First-principles data

[PBEsol+D3(BJ)] MgCu2SiS2Se2 (Fmm2): electron effective mass m* = 0.20 m₀
[r²SCAN] PbO (P63mc), sheet, 2 layers: electron effective mass m* = 0.59 m₀
[r²SCAN+rVV10] Pb2SBr2 (Cmcm): electron effective mass m* = 0.36 m₀
[PBEsol+D3] Ga2Al3N5 (Imm2) (remark: doubtful): electron effective mass m* = 0.25 m₀